Calculated properties

compound	symmetry	case	experiment	theory	remark	result
Cd2HgS2Se	Imm2	arsenic-on-selenium substitution, 1 in 5	-	LDA	doubtful: it includes the strain energy of another functional's geometry	substitutional energy 1.76 eV
NbScSi (100) surface	I4/mmm	7.7 Å film	-	HISS	-	computed bandgap 0.00 eV
Be12Pd	I4/mmm	cadmium-on-palladium substitution, 1 in 4	-	r²SCAN	-	mean density of states in a window of roughly ±0.4 eV centred on EF 0.194 states/eV per atom
B20 NiSi	P213	(001) surface, 8.9 Å film	NiSi (Pnma): work function = 4.82 eV	r²SCAN	-	work function Φ 4.80 eV